Computed values

r2SCAN meta-GGA run on Ti3Au2In3 intermetallic [P-62m, hexagonal] finished: minimum Ti–Au interatomic distance = 2.78 Å, minimum Au–In interatomic distance = 2.93 Å
r2SCAN meta-GGA run on Zr2Zn2In intermetallic [Cmmm, orthorhombic] finished: first-neighbor distance r(Zn–Zn) = 2.50 Å, minimum Zn–In interatomic distance = 2.75 Å, minimum Zr–Zn interatomic distance = 2.87 Å